When gaseous GeMe2(tBu)⁺ (singlet, cation of: (tert-butyl)dimethylgermanium) is calculated with ωB97X-D3(BJ), the shortest center-to-ligand Ge-C distance is 1.913 Å, the max. central atom-ligand distance d(Ge-C) is 1.939 Å, the smallest angle between two Ge–C bonds at the same Ge atom is 119 degrees and the largest ∠C–Ge–C is 121 degrees.
We ran ωB97X-D3(BJ) on gaseous GeMe2(vinyl)⁻ (singlet, anion of: dimethyl(vinyl)germanium) and found that its shortest center-to-ligand Ge-C distance is 2.012 Å, its max. central atom-ligand distance d(Ge-C) is 2.032 Å, its smallest angle between two Ge–C bonds at the same Ge atom is 95 degrees and its largest ∠C–Ge–C is 98 degrees.